DFT results

| Formula | Case | Theory | Remark | Thermodynamic charge-state transition energy (+2/+1) from the valence band top of ZnO [eV] | Thermodynamic charge-state transition energy (+1/0) from the valence band top of ZnO [eV] |
|---|---|---|---|---|---|
| Sn on Zn's site near the interface of amorphous Al2O3 on ZnO(11-20) | 2.3 Å into the ZnO from interface 1 | HISS | one site in one model; a metastable level in HSE06; the same calculation in HSE06 missed its lab check | 3.36 | 3.03 |